First-principles data

one Ru adatom at the A step of Au(111), the step with a square microfacet by transition-state theory on RPBE with r2SCAN+rVV10's prefactor (remark: the same calculation in r2SCAN+rVV10 missed its lab check on barriers; the adatom is metastable, as it's lower once it enters or rearranges the surface) => k_edge per path for hopping along the step foot (T = 25 °C) 69 s⁻¹, k_edge per path for hopping along the step foot (T = 100 °C) 10000 s⁻¹, k_edge per path for hopping along the step foot (T = 250 °C) 3e+06 s⁻¹, k_edge per path for hopping along the step foot (T = 400 °C) 7e+07 s⁻¹
a single Zr adatom at a B step (with a triangular microfacet) of Zr(0001) by transition-state theory on r2SCAN+rVV10 with PBEsol's prefactor (remark: this method missed its lab check on barriers; the slab's magnetism may be an artefact) => k_edge per path for hopping along the step foot (T = 25 °C) 7.8e+07 s⁻¹, k_edge per path for hopping along the step foot (T = 100 °C) 6e+08 s⁻¹, k_edge per path for hopping along the step foot (T = 250 °C) 6.1e+09 s⁻¹, k_edge per path for hopping along the step foot (T = 400 °C) 2.2e+10 s⁻¹
one Zn adatom at the A step of Ru(0001), the step with a square microfacet by transition-state theory on RPBE with PBEsol's prefactor (remark: the same calculation in r2SCAN+rVV10 missed its lab check on barriers) => k_edge per path for hopping along the step foot (T = 25 °C) 910000 s⁻¹, k_edge per path for hopping along the step foot (T = 100 °C) 2e+07 s⁻¹, k_edge per path for hopping along the step foot (T = 250 °C) 6.8e+08 s⁻¹, k_edge per path for hopping along the step foot (T = 400 °C) 4.8e+09 s⁻¹
a single Zn adatom at a B step (with a triangular microfacet) of Rh(111) by transition-state theory on RPBE with PBEsol's prefactor (remark: the same calculation in r2SCAN+rVV10 missed its lab check on barriers) => k_edge per path for hopping along the step foot (T = 25 °C) 3.5e+07 s⁻¹, k_edge per path for hopping along the step foot (T = 100 °C) 3.2e+08 s⁻¹, k_edge per path for hopping along the step foot (T = 250 °C) 4e+09 s⁻¹, k_edge per path for hopping along the step foot (T = 400 °C) 1.6e+10 s⁻¹
one adsorbed zirconium atom at a step with a triangular microfacet (B type) on the (111) surface of iridium by transition-state theory on r2SCAN+rVV10 (remark: this method missed its lab check on barriers) => k_edge per path for hopping along the step foot (T = 25 °C) 420 s⁻¹, k_edge per path for hopping along the step foot (T = 100 °C) 37000 s⁻¹, k_edge per path for hopping along the step foot (T = 250 °C) 5.9e+06 s⁻¹, k_edge per path for hopping along the step foot (T = 400 °C) 9.9e+07 s⁻¹